Formula, System, Method, Remark, Result
gas-phase ligand exchange Nb((CH3)3CN)(N(CH3)2)3 + AlCl3 → Nb((CH3)3CN)(N(CH3)2)2Cl + Al(N(CH3)2)Cl2, -, PBE0-D3(BJ)//ωB97X-D3(BJ), not checked against measurements, 298 K reaction enthalpy -49.1 kJ/mol
gas-phase reaction SiMe2(OMe)2 + HF → SiMe2F(OMe) + MeOH, -, PBE0-D3(BJ), not checked against measurements, ΔH_298K for the reaction -41.2 kJ/mol; reaction entropy at a temperature of 298 K and a pressure of 1 bar 28 J/(mol K)
gas-phase abstraction Mo(PhEt)2 + OH → Mo(cyclo[C(CHCH3)CHCHCHCHCH])(PhEt) + H2O, PhEt: ethylbenzene, ωB97M-V//ωB97X-D3(BJ), this method missed its lab check on transition metals' reaction enthalpies, 298 K reaction enthalpy -120.8 kJ/mol; free enthalpy of reaction ΔrG at 100 °C and 1 bar -129.5 kJ/mol; free enthalpy of reaction ΔrG at 200 °C and 1 bar -132.0 kJ/mol; free enthalpy of reaction ΔrG at 300 °C and 1 bar -134.7 kJ/mol; free enthalpy of reaction ΔrG at 400 °C and 1 bar -137.3 kJ/mol
gas-phase reaction CH3CH2CHCH2 → CH3CHCHCH2 + H, -, ωB97M(2)//PBE0-D3(BJ), not checked against measurements, ΔH_298K of reaction 354.5 kJ/mol
gas-phase reaction Al(tBu)3 + NH3 → Al(tBu)2(NH2) + isobutane, -, ωB97M(2)//PBE0-D3(BJ), not checked against measurements, ΔH_298K for the reaction -130.8 kJ/mol
gas-phase reaction Ir(EtCp)(CO)2 + H2 → IrH(CO)2 + EtCpH, -, CCSD(T)//PBE0-D3(BJ), not checked against measurements, ΔH_298K for the reaction 212.0 kJ/mol
gas-phase reaction In(hfac) + H2O → In(OH) + Hhfac, hfac: hexafluoroacetylacetonato, r2SCAN-D4//PBE0-D3(BJ), not checked against measurements, ΔH_298K for the reaction 95.7 kJ/mol
the gas-phase reaction SiH2I2 + HF → SiH2FI + HI, -, PBE0-D3(BJ), -, ΔH_298K for the reaction -39.7 kJ/mol; reaction entropy at a temperature of 298 K and a pressure of 1 bar 8 J/(mol K)
the gas-phase reaction Zn(OiPr)2 → Zn(OH)(OiPr) + propene, -, ωB97M(2)//PBE0-D3(BJ), not checked against measurements, ΔH_298K for the reaction 60.0 kJ/mol
the gas-phase silylation Ir(CH2CHCHCH2)Cp + SiH4 → Ir(CH2CHCHCH2)(SiH3) + CpH, -, PW6B95-D3(BJ)//ωB97X-D3(BJ), not checked against measurements, 298 K reaction enthalpy 204.5 kJ/mol
the gas-phase ligand exchange Ni(acac)2 + AlCl3 → Ni(acac)Cl + Al(acac)Cl2, acac: acetylacetonate, r2SCAN-D4//ωB97X-D3(BJ), not checked against measurements; a ground state's spin is unsure, 298 K reaction enthalpy -108.1 kJ/mol
gas-phase reaction SiH3(NHiPr) → SiH2 + iPrNH2, -, PBE0-D3(BJ), not checked against measurements, ΔH_298K for the reaction 280.6 kJ/mol; reaction entropy at a temperature of 298 K and a pressure of 1 bar 147 J/(mol K)